First-principles data

- RhZrLiSi in #216: HSE elastic constant C44 106.6 GPa, Hill-averaged Poisson ratio 0.281, aggregate compressional wave velocity V_P 6.391 km s⁻¹, transverse wave speed c_T in a polycrystalline solid 3.524 km s⁻¹, Θ_D (elastic) 480.4 K
- Hf4Si2CN in #164: MACE-MPA-0 (machine-learned potential) elastic constant C44 117.8 GPa, Hill-averaged Poisson ratio 0.269, aggregate compressional wave velocity V_P 5.017 km s⁻¹, transverse wave speed c_T in a polycrystalline solid 2.822 km s⁻¹, Θ_D (elastic) 376.5 K
- CdHg2STe2 in #119: Stillinger-Weber (force field) elastic constant C44 22.51 GPa, Hill-averaged Poisson ratio 0.334, aggregate compressional wave velocity V_P 3.194 km s⁻¹, transverse wave speed c_T in a polycrystalline solid 1.596 km s⁻¹, Θ_D (elastic) 170.3 K
- ordered Cd0.125Zn0.875Te in #160: Stillinger-Weber (force field) elastic constant C44 17.78 GPa, Hill-averaged Poisson ratio 0.323, aggregate compressional wave velocity V_P 3.688 km s⁻¹, transverse wave speed c_T in a polycrystalline solid 1.885 km s⁻¹, Θ_D (elastic) 204.5 K
- InSc3 in #221: HSEsol elastic constant C44 41.06 GPa, Hill-averaged Poisson ratio 0.314, aggregate compressional wave velocity V_P 4.880 km s⁻¹, transverse wave speed c_T in a polycrystalline solid 2.544 km s⁻¹, Θ_D (elastic) 299.3 K [measured: InSc3 (P63/mmc): Debye temperature = 343 K (from elastic constants, sound velocity)]
- ordered MnSe0.75S0.25 in #215, on the lattice of Mg4Se3S: GGA-PBEsol elastic constant C44 19.61 GPa, highest spin magnetic moment among all atomic sites 4.363 μ_B, Hill-averaged Poisson ratio 0.336, aggregate compressional wave velocity V_P 3.800 km s⁻¹, transverse wave speed c_T in a polycrystalline solid 1.889 km s⁻¹, Θ_D (elastic) 215.2 K
- Ga2Ni3Se2 in #166: PET-OMat-S (machine-learned potential) elastic constant C44 48.55 GPa, Hill-averaged Poisson ratio 0.291, aggregate compressional wave velocity V_P 4.259 km s⁻¹, transverse wave speed c_T in a polycrystalline solid 2.314 km s⁻¹, Θ_D (elastic) 306.9 K
- GaAlPSb in P3m1: PET-MAD-S 1.6 (machine-learned potential) elastic constant C44 29.34 GPa, Hill-averaged Poisson ratio 0.263, hardness (Vickers, empirical estimate) 5.090 GPa, aggregate compressional wave velocity V_P 5.004 km s⁻¹, transverse wave speed c_T in a polycrystalline solid 2.840 km s⁻¹, Θ_D (elastic) 322.4 K
- ZrNb4C4 in #87: PET-MAD-S 1.6 (machine-learned potential) elastic constant C44 110.5 GPa, Hill-averaged Poisson ratio 0.239, aggregate compressional wave velocity V_P 7.251 km s⁻¹, transverse wave speed c_T in a polycrystalline solid 4.244 km s⁻¹, Θ_D (elastic) 599.3 K
- CuAuLaCa in #216: GGA-PBEsol elastic constant C44 26.77 GPa, Hill-averaged Poisson ratio 0.327, aggregate compressional wave velocity V_P 3.499 km s⁻¹, transverse wave speed c_T in a polycrystalline solid 1.775 km s⁻¹, Θ_D (elastic) 206.9 K
- CuCoTi2 in #123: MACE-MPA-0 (machine-learned potential) elastic constant C44 29.25 GPa, Hill-averaged Poisson ratio 0.424, aggregate compressional wave velocity V_P 4.956 km s⁻¹, transverse wave speed c_T in a polycrystalline solid 1.796 km s⁻¹, Θ_D (elastic) 252.8 K
- Zn3Mg3Se5Te in #156: SevenNet-l3i5 (machine-learned potential) elastic constant C44 15.47 GPa, Hill-averaged Poisson ratio 0.332, aggregate compressional wave velocity V_P 4.130 km s⁻¹, transverse wave speed c_T in a polycrystalline solid 2.072 km s⁻¹, Θ_D (elastic) 232.2 K